First-principles data

At the r2SCAN+rVV10 level, Mo(110) on PbF2(110) (fluorite structure) (remark: this method failed a lab check: a work of adhesion's change between two substrates) shows a W_sep of 1.02 J m⁻², a work of adhesion (limited to the metal's work of cohesion) of 1.02 J m⁻² and a wetting angle of 134 °.
At the r²SCAN level, a largely disordered RuSr gate on a-Al2O3 (remark: a learned potential made the glass; this method failed its lab check) shows an effective work function of the metal on the dielectric of 3.364 eV.
At the r2SCAN with HSE06 band edges level, a NiGe/4H-SiC(000-1) Schottky junction (remark: this method failed its lab check) shows an E_c − E_F at the interface of 1.27 eV and an E_F − E_v at the interface of 1.87 eV.
At the r2SCAN+rVV10 with HSE06 band edges level, the Sr2Ru3O10(110) (C2/m)/RbNdS2(10-14) (R-3m) interface (remark: this method failed a lab check: a barrier's change between two metals on one substrate; 4f levels left out) shows an E_c − E_F at the interface of 2.43 eV and an E_F − E_v at the interface of 0.65 eV.
According to r2SCAN+rVV10, R-3m Ti5Al2C3(0001) on P31c Ge3N4(10-10) (remark: this method failed a lab check: work of separation) has a W_sep of 3.98 J m⁻².
According to r2SCAN+rVV10, a film of YSi(010) (Cmcm) on TiS2(0001) (P-3m1) (remark: this method failed a lab check: work of separation) has a W_sep of 2.11 J m⁻².
At the r2SCAN+rVV10 with HSE06 band edges level, the YSe(100) (Fm-3m)/NiO(100) (Fm-3m) interface (remark: this method failed a lab check: a barrier's change between two metals on one substrate) shows an E_c − E_F at the interface of 2.43 eV and an E_F − E_v at the interface of 2.19 eV.
At the r2SCAN with hybrid band edges level, a-Ta0.8Al0.2O2.3/4H-SiC (remark: a learned potential made the glass; this method failed a lab check: barrier for electrons) shows a conduction-edge offset (Ta0.8Al0.2O2.3 relative to 4H-SiC) of 0.256 eV.